crystal  case  theory  remark  thermochemical threshold energy at 0 K [eV]
electron-impact dissociative attachment of WO2Br gas forming WO2 and Br⁻  -  PBE0-D3(BJ)//ωB97X-D3(BJ)  not checked against measurements  1.00
the gas-phase dissociative ionization e⁻ + RuCl2Br → RuCl2 + Br⁺ + 2 e⁻  -  r2SCAN-D4//ωB97X-D3(BJ)  not checked against measurements  14.15
the gas-phase dissociative ionization e⁻ + In(allyl)3 → In(allyl)2⁺ + allyl + 2 e⁻  -  PBE0-D3(BJ)//ωB97X-D3(BJ)  not checked against measurements  7.76
gas-phase dissociative ionization e⁻ + SnMe3(CF3) → SnMe2(CF3)⁺ + CH3 + 2 e⁻  -  ωB97M-V//ωB97X-D3(BJ)  not checked against measurements  10.16
gas-phase EI fragmentation pathway YOCl + e⁻ → YCl + O⁺ + 2e⁻  -  CCSD(T)//ωB97X-D3(BJ)  not checked against measurements  19.99
the gas-phase dissociative electron attachment e⁻ + GeMeEt → GeMe⁻ + C2H5  -  B2GP-PLYP-D3(BJ)//ωB97X-D3(BJ)  not checked against measurements  1.80
the gas-phase ion-pair formation e⁻ + 1,3-C4F6 → CF2CFCFCF⁺ (rearranged) + F⁻ + e⁻  parent molecule: hexafluoro-1,3-butadiene  PBE0-D3(BJ)//ωB97X-D3(BJ)  not checked against measurements  9.18
gas-phase GaCl⁺ production via e⁻ + GaCl(OH) → GaCl⁺ + OH + 2e⁻  -  PBE0-D3(BJ)//ωB97X-D3(BJ)  not checked against measurements  11.85